formula  system  functional  remark  result
non-crystalline Ga-Zn oxide of metal composition Ga:Zn = 2:1  O atom (bonded to 1 Ga and 2 Zn; to 2 Ga and 2 Zn without the defect; 2.51 Å from the defect) at an O vacancy with one H 3.0 Å away (charge -1; as H on metal; the missing O was bonded to 2 Ga and 2 Zn; the metals nearest to the vacant site are Ga at 1.1 Å, Ga at 1.7 Å, Zn at 2.5 Å, Ga at 3.2 Å and Zn at 3.4 Å)  r2SCAN  such values missed their lab check; a learned potential made the glass; metals trap two of the electrons; includes a lasting rearrangement of the glass  quadrupole coupling C_Q of ¹⁷O 4.46 MHz; field-gradient asymmetry η 0.88
non-crystalline In-Ga oxide of metal composition In:Ga = 2:1  O atom (neighbours Ga at 1.83 Å (which has 4 O), Ga at 1.95 Å (5 O), In at 2.08 Å (6 O); 2.68 Å from the defect) at an O vacancy holding two H (charge 0; as two H on metals; the missing O was bonded to 1 In and 2 Ga; nearest metals Ga at 1.9 Å, Ga at 2.0 Å, In at 2.5 Å, In at 3.1 Å and In at 3.3 Å)  r2SCAN  such values missed their lab check; a learned potential made the glass  quadrupole coupling C_Q of ¹⁷O 5.56 MHz; field-gradient asymmetry η 0.15
non-crystalline In-Zn oxide of metal composition In:Zn = 5:1  O atom (bonded to 3 In; 2.97 Å from the defect) at an O vacancy (charge 0; the missing O was bonded to 3 In; nearest metals In at 1.7 Å, In at 1.8 Å, In at 2.1 Å, In at 3.5 Å and In at 3.8 Å)  HSE06 on r2SCAN geometries  such values missed their lab check; a learned potential made the glass; it may ionize in a larger cell  quadrupole coupling C_Q of ¹⁷O 5.73 MHz
amorphous In-Ga oxide (In:Ga = 3:1)  O atom (bonded to 2 In and 1 Ga at 1.84 to 2.14 Å), defect-free, quenched sample 6  LAK on r2SCAN geometries  such values missed their lab check; a learned potential made the glass  quadrupole coupling C_Q of ¹⁷O 4.29 MHz
amorphous multicomponent oxide with In, Ga and Zn cations in a mole ratio of 3:2:1  O atom (bonded to 2 In and 2 Zn; 2.62 Å from the defect) at an O vacancy holding one H (charge -1; as H on metal; the missing O was bonded to 1 In, 2 Ga and 1 Zn; nearest metals Ga at 1.8 Å, In at 1.9 Å, Ga at 2.3 Å, Zn at 2.3 Å and Ga at 3.5 Å)  HSE06 on r2SCAN geometries  such values missed their lab check; a learned potential made the glass; metals trap two of the electrons, and in HSE06 such forms are almost never as stable as charge +1  quadrupole coupling C_Q of ¹⁷O 3.02 MHz
amorphous multicomponent oxide with In, Ga and Zn cations in a mole ratio of 1:2:1  O atom (bonded to 2 In, 1 Ga and 1 Zn; 2.96 Å from the defect) at an O vacancy with one H 3.9 Å away (charge -1; as H on metal; the missing O was bonded to 1 In and 2 Ga; the metals nearest to the vacant site are In at 1.4 Å, Ga at 1.7 Å, Zn at 2.2 Å, Ga at 2.8 Å and Zn at 3.6 Å)  LAK on r2SCAN geometries  such values missed their lab check; a learned potential made the glass; metals trap two of the electrons, and in HSE06 such forms are almost never as stable as charge +1; the sign means little, as η is near 1  quadrupole coupling C_Q of ¹⁷O -2.38 MHz
non-crystalline In-Zn oxide of metal composition In:Zn = 2:1  O atom (bonded to 4 In; 2.95 Å from the defect) at interstitial H (charge -1; as H on metal; nearest metals In at 1.8 Å, In at 1.9 Å, Zn at 2.6 Å, In at 3.2 Å and Zn at 3.5 Å)  LAK on r2SCAN geometries  such values missed their lab check; a learned potential made the glass; usually not the lowest form at this charge  quadrupole coupling C_Q of ¹⁷O 1.34 MHz
non-crystalline In-Ga oxide of metal composition In:Ga = 1:5  O atom (bonded to 3 Ga; 3.84 Å from the defect) at an O vacancy holding one H (charge -1; as H on metal; the missing O was bonded to 1 In and 2 Ga; nearest metals Ga at 1.6 Å, In at 1.7 Å, Ga at 2.2 Å, Ga at 3.3 Å and In at 3.4 Å)  LAK on r2SCAN geometries  such values missed their lab check; a learned potential made the glass; metals trap two of the electrons, and in HSE06 such forms are almost never as stable as charge +1; includes a lasting rearrangement of the glass  quadrupole coupling C_Q of ¹⁷O 6.13 MHz
amorphous multicomponent oxide with In, Ga and Zn cations in a mole ratio of 2:1:3  O atom (bonded to 1 In, 1 Ga and 2 Zn; 3.03 Å from the defect) at an O vacancy with one H 2.2 Å away (charge -1; as H on metal; the missing O was bonded to 1 Ga and 2 Zn; the metals nearest to the vacant site are In at 1.6 Å, In at 1.8 Å, Ga at 2.5 Å, Zn at 2.6 Å and Zn at 3.2 Å)  HSE06 on r2SCAN geometries  such values missed their lab check; a learned potential made the glass; the structure isn't a minimum in HSE06; metals trap two of the electrons, and in HSE06 such forms are almost never as stable as charge +1; includes a lasting rearrangement of the glass  quadrupole coupling C_Q of ¹⁷O 2.75 MHz
amorphous multicomponent oxide with In, Ga and Zn cations in a mole ratio of 1:1:2  O atom (bonded to 1 In and 3 Zn; 3.50 Å from the defect) at an O vacancy holding two H (charge 0; as two H on metals; the missing O was bonded to 2 In and 2 Zn; nearest metals Zn at 1.8 Å, In at 2.2 Å, In at 2.4 Å, Zn at 2.6 Å and Ga at 3.3 Å)  LAK on r2SCAN geometries  such values missed their lab check; a learned potential made the glass  quadrupole coupling C_Q of ¹⁷O 3.13 MHz
amorphous In-Ga-Zn oxide (In:Ga:Zn = 2:3:1)  O atom (neighbours Ga at 1.89 Å (which has 4 O), Zn at 1.93 Å (3 O), In at 2.24 Å (5 O), In at 2.32 Å (5 O); 3.08 Å from the defect) at an O vacancy with one H 6.0 Å away (charge -1; as H on metal; the missing O was bonded to 1 In and 2 Ga; the metals nearest to the vacant site are In at 2.0 Å, Zn at 2.3 Å, Ga at 2.5 Å, Ga at 3.0 Å and In at 3.1 Å)  r2SCAN  such values missed their lab check; a learned potential made the glass; it may ionize in a larger cell; metals trap two of the electrons, and in HSE06 such forms are almost never as stable as charge +1; the sign means little, as η is near 1  quadrupole coupling C_Q of ¹⁷O 2.70 MHz; field-gradient asymmetry η 0.94
non-crystalline In-Zn oxide of metal composition In:Zn = 1:2  O atom (bonded to 1 In and 3 Zn at 1.90 to 2.22 Å), quenched structure 5, no defects  r2SCAN with semicore states  such values missed their lab check; a learned potential made the glass  quadrupole coupling C_Q of ¹⁷O 1.68 MHz
non-crystalline Ga-Zn oxide of metal composition Ga:Zn = 5:1  O atom (bonded to 2 Ga and 1 Zn; 3.21 Å from the defect) (the higher in coupling of 2 such) at an O vacancy holding one H (charge -1; as H on metal; the missing O was bonded to 3 Ga; nearest metals Ga at 1.6 Å, Ga at 1.7 Å, Ga at 2.1 Å, Ga at 3.2 Å and Ga at 3.6 Å)  HSE06 on r2SCAN geometries  such values missed their lab check; a learned potential made the glass; metals trap two of the electrons; the sign means little, as η is near 1  quadrupole coupling C_Q of ¹⁷O 5.54 MHz
non-crystalline Ga-Zn oxide of metal composition Ga:Zn = 1:1  O atom (bonded to 3 Ga; to 2 Ga without the defect; 2.60 Å from the defect) at interstitial H (charge -1; as H on metal; nearest metals Ga at 1.5 Å, Zn at 2.1 Å, Ga at 2.7 Å, Zn at 2.9 Å and Ga at 3.1 Å)  LAK on r2SCAN geometries  such values missed their lab check; a learned potential made the glass; usually not the lowest form at this charge; includes a lasting rearrangement of the glass; the sign means little, as η is near 1  quadrupole coupling C_Q of ¹⁷O -3.23 MHz
non-crystalline In-Ga oxide of metal composition In:Ga = 1:2  O atom (bonded to 1 In and 2 Ga; 3.64 Å from the defect) at interstitial H (charge -1; as a hydroxyl; nearest metals Ga at 2.4 Å, Ga at 2.5 Å, Ga at 2.5 Å, In at 2.9 Å and Ga at 3.2 Å)  HSE06 on r2SCAN geometries  such values missed their lab check; a learned potential made the glass; metals trap two of the electrons, and in HSE06 such forms are almost never as stable as charge +1  quadrupole coupling C_Q of ¹⁷O 5.81 MHz